Within rev-vdW-DF2, CH3OH* → CH2OH* + H*, Al/Cu-terminated η2-CuAl(001), axes b < c < a (remark: not checked against measurements) is found to have a reaction energy E_rxn, non-interacting separate adsorbates of -0.06 eV.

The etch step COF2(g) → COF (on 1 O and 2 Sr) + F (on 3 Sr and 1 Ti), with the surface's Ti-O, Sr-O and Sr-O parted (COF2 breaking its C-F bond) on bare tetragonal SrTiO3(001), SrO-ended (1.21 nm² cell) was studied in ωB97M-V//r2SCAN+rVV10 (remark: not checked against measurements), where its ΔE_rxn (separated reactants → product) equals -4.05 eV.

Within optB88-vdW//rev-vdW-DF2, the step HI* + Cl* → HCl* + I* on Ru(0001) with a preadsorbed Cl coverage of 5.9 nm⁻² (1.02 nm² cell) (remark: not checked against measurements) is found to have a reaction energy E_rxn, non-interacting separate adsorbates of -0.50 eV.

Within r2SCAN+rVV10//rev-vdW-DF2, breakdown of CH2CCH already adsorbed on Al/Ru-terminated RuAl(110) into CH2C* and CH* (remark: not checked against measurements; the slab's lower magnetic state isn't used) is found to have a reaction energy E_rxn, non-interacting separate adsorbates of -0.57 eV.

Within r2SCAN+rVV10//rev-vdW-DF2, the reaction TiCpCl2* → TiCpCl* + Cl* on Si/Ti-terminated C54-TiSi2(131) (axes a < b < c) (remark: this method puts whole depositions too far uphill) is found to have a reaction energy E_rxn, non-interacting separate adsorbates of -0.20 eV.

The reaction O-Zr(NMe2)3* + OH → O-Zr(NMe2)2(OH)* + NMe2 (ligand's substitution by a radical; following O-H* + Zr(NMe2)4 → O-Zr(NMe2)3* + HNMe2; the grafted Zr is bonded to one O and one OH of the surface) on silanol-terminated SiO2(101) in the α-cristobalite structure, αOH = 4.9 OH/nm² (single silanols only) (1.63 nm² cell) was studied in HSE06-D3(BJ)//r2SCAN+rVV10 (remark: not checked against measurements; the starting surface has a lower form), where its reaction energy from separated reactants to separated products equals -1.64 eV.

Within r2SCAN+rVV10//rev-vdW-DF2, iPr-amd ligand loss from adsorbed Al(iPr-amd)I2, giving AlI2* + iPr-amd* on Al-terminated Ni2Al3(10-11) (iPr-amd: N,N'-diisopropylacetamidinate) (remark: this method puts whole depositions too far uphill) is found to have a reaction energy E_rxn, non-interacting separate adsorbates of -0.33 eV.

Within rev-vdW-DF2, CH3CNCH3* → CH3CNCH2* + H* on the Ni/Si-terminated NiSi(010) surface (lattice parameters b < a < c) (remark: not checked against measurements) is found to have a reaction energy E_rxn, non-interacting separate adsorbates of 0.18 eV.